According to r²SCAN, an O atom (bonded to 2 In and 2 Zn; 2.89 Å from the defect) at an O vacancy holding two H (charge +2; as one H on metal and a hydroxyl; the missing O was bonded to 2 Ga and 1 Zn; nearest metals Ga at 1.8 Å, Zn at 1.9 Å, Ga at 2.4 Å, In at 2.8 Å and Zn at 3.6 Å) in amorphous InGaZnO4 generated with a cooling rate of 270 K/ps (remark: such values missed their lab check; a learned potential made the glass; includes a lasting rearrangement of the glass) has a ¹⁷O QCC (C_Q) of 1.36 MHz and an electric field gradient asymmetry parameter of 0.68.
At the r²SCAN with semicore states level, an O atom (bonded to 3 In and 1 Ga at 1.94 to 2.42 Å) in amorphous In-Ga mixed oxide with a molar In-to-Ga ratio of 2:1 (melt-quench model no. 2, without defects) (remark: such values missed their lab check; a learned potential made the glass) shows a ¹⁷O QCC (C_Q) of -1.28 MHz.